According to RPBE on rescaled r2SCAN geometries, (100) cleavage of orthorhombic titanium disilicide (TiSi2) (No. 63) (C49, lattice axes ordered a < c < b, cleavage plane through a shared atomic layer, 1 Ti and 1 Si per cell exposed on one side versus 1 Ti and 3 Si on the other) (remark: not checked against measurements; this cut was chosen for its relaxed work, and a flat one may break fewer bonds) has a rigid W_sep (both faces together, unrelaxed) of 3.91 J/m2 and a σ_max of the rigid traction–separation curve (estimated at the r²SCAN peak position) of 27.0 GPa. According to PBEsol on rescaled r2SCAN geometries, (01-12) cleavage of rhombohedral antimony (Sb) (No. 166) (A7 crystal structure, cut where the interlayer distance is 2.92 Å) (remark: not checked against measurements) has a rigid W_sep (both faces together, unrelaxed) of 0.968 J/m2 and a σ_max of the rigid traction–separation curve (estimated at the r²SCAN peak position) of 7.42 GPa.